{"formula": "B10O21Pb6", "sg": "P-1, #2", "xc": "r2SCAN meta-GGA", "valence-band hole effective mass at an angle of 11° to the reciprocal axis a* [m₀]": 0.69, "hole effective mass m_h* at 4° from [010] [m₀]": 2.5, "hole effective mass m_h* at 4° from the (001) normal [m₀]": 14}